Simulation summary

GW (G₀W₀@PBE) predicts that Sr2NCl in P63/mmc, #194 has a calculated VBM–CBM gap of 2.9 eV.
PBEsol gives Co2MoW in Cmmm, #65 a calculated VBM–CBM gap of 0.0 eV.
r2SCAN gives AgPt3 in P-6m2, #187 a basal-plane ρλ of 4.880 10⁻¹⁶ Ω m² and a ρ0 × λ (∥ c) of 13.78 10⁻¹⁶ Ω m².
r2SCAN predicts that Mg2Cd3S4Te in R3m, #160 has a formation enthalpy of -1.0 eV per atom.
PET-MAD-S 1.6 (machine-learned potential) predicts that Cd2PbSSe2 in P-3m1, #164 has a C44 of 30.33 GPa, a ν (Hill average) of 0.316, a polycrystalline longitudinal sound velocity of 3.689 km/s, a vt (polycrystal) of 1.913 km/s and a θD from elastic constants of 221.0 K.
PBEsol gives Al2Ni4ZrHf in P-6m2, #187 a formation enthalpy of -0.7 eV per atom.
PBEsol+U gives CdLiSBr in P3m1, #156 a calculated VBM–CBM gap of 1.7 eV.
r2SCAN predicts that Cu2TlCsBr3Cl in P1, #1 has a mh* (harmonic average over directions) of 2.673 m₀, a frequency of the highest optical mode at Γ in the computed cell of 353.8 cm⁻¹ and a ΔH_mix relative to CsTlCu2Cl4 (I222) and CsTlCu2Br4 (I222) of -0.778 meV/atom.
r2SCAN predicts that Ga3Co3Mn3NbTa2 in Imm2, #44 has a Hill-averaged shear modulus GH of 128.4 GPa, a Young's modulus (Voigt–Reuss–Hill average) of 324.7 GPa, a frequency of the highest optical mode at Γ in the computed cell of 297.7 cm⁻¹, a ΔH_mix relative to TaMnCoGa (F-43m) and NbMnCoGa (F-43m) of -0.131 meV/atom, a ν (Hill average) of 0.264 and a polycrystalline longitudinal sound velocity of 6.076 km/s.
r2SCAN predicts that ScGa5InN7 in R3m, #160 has an electron effective mass m* of 0.18 m₀.
r2SCAN+rVV10 predicts that CuAgPt2 in P4mm, #99 has a V/N of 15 Å³/atom.
HISS predicts that PdAgMn4Nb6 in I4/mmm, #139 has a calculated VBM–CBM gap of 0.0 eV.